Within HSE06, strontium silver lead chloride (SrAg₂PbCl₆) (space group R3̄) (uniaxial strain ∥ [11̄00]: -0.75%) is found to have a c of 20.35 angstrom, a ρ_calc of 3.999 g cm⁻³, an avg. NN distance rNN of 2.715 angstrom, a distance from chlorine to the closest atom in its first coordination shell of 2.666 angstrom, a distance from Cl to its farthest first-shell neighbor of 3.046 angstrom and an average transverse strain of 0.302 %.

AlB2-type titanium diboride ((101̄0) in-plane biaxial strain of +2.4%) was studied in r2SCAN, where its c equals 3.299 angstrom, its ρ_calc equals 4.334 g cm⁻³, its avg. NN distance rNN equals 1.959 angstrom, its distance from boron to the closest atom in its first coordination shell equals 1.742 angstrom, its distance from B to its farthest first-shell neighbor equals 1.773 angstrom and its strain perpendicular to the (101̄0) plane equals -0.561 %. In experiments on unstrained TiB2 (P6/mmm), a = 3.028, c = 3.228 Å and the density is 4.48 g/cm³ (ceramic).

Within r2SCAN, LaYV2O8 (space group I-4) (-2% biaxial strain in the (100) plane) is found to have a c of 11.35 angstrom, a ρ_calc of 5.115 g cm⁻³, an avg. NN distance rNN of 1.832 angstrom, a distance from oxygen to the closest atom in its first coordination shell of 1.713 angstrom, a distance from O to its farthest first-shell neighbor of 1.723 angstrom and a strain perpendicular to the (100) plane of 2.145 %.

Na₂LaO₆I (space group R3̄) ((112̄0) in-plane biaxial strain of -2%) was studied in r2SCAN, where its c equals 13.82 angstrom, its ρ_calc equals 5.025 g cm⁻³, its avg. NN distance rNN equals 2.009 angstrom, its distance from lanthanum to the closest atom in its first coordination shell equals 2.348 angstrom, its distance from La to its farthest first-shell neighbor equals 2.394 angstrom and its strain perpendicular to the (112̄0) plane equals 1.452 %.